Simulation summary

Formula; Symmetry; Case; Method; Result; expt.
NaCl-type ScP; -; neutral phosphorus-site vacancy, simulation box of 32 atoms; PW91; average DOS within approximately ±0.4 eV of the Fermi level 0.248 states/eV per atom; -
trigonal Au₅CuSn₆; No. 164; -; r2SCAN; average DOS within approximately ±0.4 eV of the Fermi level 0.312 states/eV per atom; -
rock-salt SnAs; No. 225; antimony atom occupying an arsenic lattice site, 6.25% Sb substitution; r2SCAN; average DOS within approximately ±0.4 eV of the Fermi level 0.331 states/eV per atom; -
hP12-WB2; P63/mmc; Cl substituting for B (site 1 of 3), 1 in 32; r2SCAN; average DOS within approximately ±0.4 eV of the Fermi level 0.285 states/eV per atom; -
tetragonal Ca₃Hf₃Al₂C₂; No. 115; tungsten atom occupying a hafnium lattice site (12-fold site), 16.7% W substitution; PBEsol; average DOS within approximately ±0.4 eV of the Fermi level 0.472 states/eV per atom; -
monoclinic Sn₄S₅TeSe₂; No. 8; bismuth atom occupying a sulfur lattice site (site 4 of 4), 1 out of 10; LDA; average DOS within approximately ±0.4 eV of the Fermi level 0.225 states/eV per atom; -
orthorhombic TaNb₄N₅; No. 38; -; optB86b-vdW; average DOS within approximately ±0.4 eV of the Fermi level 0.145 states/eV per atom; -
tetragonal Hf₅TiCr₂N₈; No. 139; -; SCAN; "average DOS within approximately ±0.4 eV of the Fermi level 0.459 states/eV per atom; spin polarization P close to the Fermi level -2.95 %; largest local spin magnetic moment μ_spin 1.061 Bohr magnetons"; -
Pt; Fm-3m; Ni substituting for Pt, 6.25% Ni; PBEsol; average DOS within approximately ±0.4 eV of the Fermi level 1.559 states/eV per atom; -
orthorhombic MnIrSi; No. 62; -; LDA; "average DOS within approximately ±0.4 eV of the Fermi level 0.715 states/eV per atom; spin polarization P close to the Fermi level -18.94 %; largest local spin magnetic moment μ_spin 2.800 Bohr magnetons"; ordered moment 3.8 μB (for Mn, non-collinear cycloidal magnetic structure, neutron scattering)
Co3NiSi8; Fmmm; -; r²SCAN+rVV10; average DOS within approximately ±0.4 eV of the Fermi level 0.250 states/eV per atom; -
tetragonal MgZn₂As₂P₄; No. 111; -; r2SCAN; average DOS within approximately ±0.4 eV of the Fermi level 0.244 states/eV per atom; -
orthorhombic CoTe2; Pnnm; -; LDA; "average DOS within approximately ±0.4 eV of the Fermi level 0.764 states/eV per atom; largest local spin magnetic moment μ_spin 0.000 Bohr magnetons"; -
triclinic Zr₃CN₂; No. 2; boron atom occupying a carbon lattice site, 1 out of 4; PBEsol; average DOS within approximately ±0.4 eV of the Fermi level 0.275 states/eV per atom; -
trigonal CSi₂; No. 164; tin atom occupying a carbon lattice site, 1 out of 8; PBEsol; average DOS within approximately ±0.4 eV of the Fermi level 0.188 states/eV per atom; -
trigonal LaYPd₅Zn₅; No. 156; indium atom occupying a zinc lattice site (site 3 of 3), 1 out of 15; r2SCAN; average DOS within approximately ±0.4 eV of the Fermi level 0.410 states/eV per atom; -